Computed values

mTASK gives orthorhombic Cl (space group Cmce, No. 64) a theoretical band gap of 4.16 eV.
DD-RSH-CAM predicts that CaO (biaxially strained by -2% in the (111) plane) has a theoretical band gap of 6.93 eV. In experiments on unstrained CaO (Fm-3m), the band gap is 7.0 eV.
r²SCAN predicts that PtAu (space group Pm-3m) has a theoretical band gap of 0.00 eV. Measurements on Au0.5Pt0.5 (alloy) find a band gap of 0 eV (metallic, no gap).
LDA predicts that orthorhombic Rb3K3Te2F2 (space group Fmmm, No. 69) has a theoretical band gap of 1.90 eV.
HSE06 gives tetragonal Rb2TeCl4I2 (space group I4/m, No. 87) a theoretical band gap of 2.54 eV.
OFR2 predicts that tetragonal HfTiCu4In2 (space group P4/mmm, No. 123) has a theoretical band gap of 0.00 eV.
HSE06 predicts that LiLaO2 (space group R-3m) has a theoretical band gap of 4.55 eV.
HISS gives orthorhombic Ir2C (space group Pnnm, No. 58) a theoretical band gap of 0.00 eV.